First-principles data

PET-OMat-S (machine-learned potential) run on Nb10CoRh (C2/m), +3% biaxial strain in the (100) plane finished: frequency of the lowest Γ-point optical mode (negative values denote imaginary frequencies) = -39.21 cm-1
r²SCAN run on Y2In2GaN5 (#166), (10-10) in-plane biaxial strain of -2.25% finished: frequency of the lowest Γ-point optical mode (negative values denote imaginary frequencies) = 28.89 cm-1
GGA-PBEsol run on Na2LaScSeS3 (#6), (010) in-plane biaxial strain of +2% finished: frequency of the lowest Γ-point optical mode (negative values denote imaginary frequencies) = 58.50 cm-1, direction-averaged optical dielectric constant = 5.965, polarization-averaged long-wavelength refractive index = 2.442
r²SCAN run on Ga3Al2P3Sb2 (#44) finished: frequency of the lowest Γ-point optical mode (negative values denote imaginary frequencies) = 55.32 cm-1
GGA-PBEsol run on K2O (#62) finished: frequency of the lowest Γ-point optical mode (negative values denote imaginary frequencies) = 61.85 cm-1, direction-averaged optical dielectric constant = 3.325, polarization-averaged long-wavelength refractive index = 1.823
GGA-PBEsol run on AgCuIn2Te4 (#121), (001) in-plane biaxial strain of +1% finished: frequency of the lowest Γ-point optical mode (negative values denote imaginary frequencies) = 37.20 cm-1
CHGNet 0.3.0 (machine-learned potential) run on Sc2Co3Ga (#166), under 10 GPa finished: frequency of the lowest Γ-point optical mode (negative values denote imaginary frequencies) = 42.40 cm-1
GGA-PBEsol run on Ba4MgTe5 (#166) finished: frequency of the lowest Γ-point optical mode (negative values denote imaginary frequencies) = 33.85 cm-1, direction-averaged optical dielectric constant = 6.915, average κ_L at room temperature = 1.379 W/m·K, lattice thermal conductivity κ_⊥ (normal to c) at room temperature = 1.120 W/m·K, κ_ph ∥ c at room temperature = 1.896 W/m·K, Tr(κ_L)/3 at room temperature with zero isotopic mass variance = 1.386 W/m·K
PET-OMat-S (machine-learned potential) run on Li9NSe3 (#221) finished: frequency of the lowest Γ-point optical mode (negative values denote imaginary frequencies) = 121.5 cm-1
HSE run on Ni3In2Sn (#191) finished: frequency of the lowest Γ-point optical mode (negative values denote imaginary frequencies) = 86.23 cm-1
HSE run on HgZn4S3Te2 (Imm2) finished: frequency of the lowest Γ-point optical mode (negative values denote imaginary frequencies) = 25.66 cm-1
r²SCAN run on LiFeO6Cl (P312) finished: frequency of the lowest Γ-point optical mode (negative values denote imaginary frequencies) = 206.5 cm-1
r²SCAN run on cinnabar-type CdTe, uniaxial [1-100] strain of +1% finished: frequency of the lowest Γ-point optical mode (negative values denote imaginary frequencies) = 18.14 cm-1
r²SCAN run on Y2TeSeF2 (#12), under biaxial strain of +1% in the (010) plane, other dimensions fixed finished: frequency of the lowest Γ-point optical mode (negative values denote imaginary frequencies) = 36.77 cm-1
vdW-DF-C09 run on MgYZn2Hg (#119) finished: frequency of the lowest Γ-point optical mode (negative values denote imaginary frequencies) = 91.44 cm-1
HSE run on K2CdGeS4 (#5), using the K2CdSnS4 cell parameters finished: frequency of the lowest Γ-point optical mode (negative values denote imaginary frequencies) = 59.28 cm-1
GGA-PBEsol run on In3Al2AsSb4 (R3m), +2% biaxial strain in the (10-10) plane finished: frequency of the lowest Γ-point optical mode (negative values denote imaginary frequencies) = 27.67 cm-1
PBEsol+D3 run on blue gold (AuIn2) finished: frequency of the lowest Γ-point optical mode (negative values denote imaginary frequencies) = 123.9 cm-1
MACE-MPA-0 (machine-learned potential) run on LuCuO2 (#166), (10-10) in-plane biaxial strain of +1% finished: frequency of the lowest Γ-point optical mode (negative values denote imaginary frequencies) = 104.1 cm-1
r²SCAN run on MgGa2O3Se (#1) finished: frequency of the lowest Γ-point optical mode (negative values denote imaginary frequencies) = 126.3 cm-1, direction-averaged optical dielectric constant = 3.944, polarization-averaged long-wavelength refractive index = 1.986
r²SCAN run on ZnTeO4 (#13), under 8 GPa finished: frequency of the lowest Γ-point optical mode (negative values denote imaginary frequencies) = 136.5 cm-1
PET-OMat-S (machine-learned potential) run on rhombohedral BiFeO3, (10-10) in-plane biaxial strain of -1% finished: frequency of the lowest Γ-point optical mode (negative values denote imaginary frequencies) = 85.86 cm-1
rVV10 run on In3AlS6 (Cm), at 6 GPa finished: frequency of the lowest Γ-point optical mode (negative values denote imaginary frequencies) = -54.31 cm-1
SevenNet-l3i5 (machine-learned potential) run on KBSiS4 (#82) finished: frequency of the lowest Γ-point optical mode (negative values denote imaginary frequencies) = 62.77 cm-1